- PbHg2ZnSe4 (space group R3m): mBEEF (remark: doubtful: it includes the strain energy of another functional's geometry) E_f -0.3 eV per atom
- AlCo6Sn5 (space group Cmmm, no. 65), in the ferromagnetic phase: HSE06 (remark: doubtful: it relaxed to a cell whose proportions differ from the given one's by over 8%) E_f 0.1 eV per atom
- Na2Nb2S5Se (space group Cm, no. 8): PBEsol E_f -1.0 eV per atom
- C4H12Br6O4Ta2 (space group P-1, no. 2): rVV10 E_f -0.9 eV per atom